Simulation summary

Formula, Symmetry, Case, Functional, Result
KAu4In6, P-6m2, -, r2SCAN, formation energy from the elements -0.34 eV atom⁻¹
Au2SiTe3, Cc, -, HSE06, computed bandgap 1.55 eV
Mn3CdB, Pm-3m, -, r2SCAN, volume 14.3 Å³ per atom
Ti5MoSb3, P63/mcm, -, r2SCAN, volume 18.0 Å³ per atom
Pd7Al13, Cm, -, r2SCAN, ρ 5.65 g/cc; formation energy with respect to competing phases 12 meV/atom; E_coh 4.47 eV atom⁻¹; density of states at the Fermi energy 0.21 per eV per atom
Sr3C4Te, C2/m, -, DD-RSH-CAM with spin-orbit coupling, "computed DD-RSH-CAM direct–fundamental gap difference E_g,dir − E_g 1.09 eV"
L11 PtCu, -, (01-12) facet, r2SCAN, surface energy γ 1.71 J m⁻²
KCu4Se3, P4/mmm, (001) surface, r2SCAN, work function φ 1.90 eV
Ti4Mn2CoSn, R-3m, (01-15) facet, r2SCAN, work function φ 3.92 eV
Ni3Pt5, Im-3m, -, r2SCAN, formation energy from the elements -0.04 eV atom⁻¹
Sb8O11, Cm, -, r2SCAN+rVV10, net magnetic moment μ 0.00 μ_B/atom
SnRuTe, P21/c, -, r2SCAN+rVV10, formation energy from the elements -0.28 eV atom⁻¹
Sn(OH)F3, P21/m, -, HSE06, computed bandgap 3.62 eV
Y3Zn, Pnma, -, r2SCAN, largest atom-resolved magnetic moment 0.13 μ_B; saturation magnetization 0.10 T; abs(P(E_F)) 62 %; energy advantage of parallel spin alignment over the best alternative arrangement 19 meV per magnetic atom
Li2MgO2, P42/nmc, -, HSE06, formation energy from the elements -2.17 eV atom⁻¹
Ca2BeZn3P4, C2/m, (001) facet, r2SCAN, surface energy γ 0.58 J m⁻²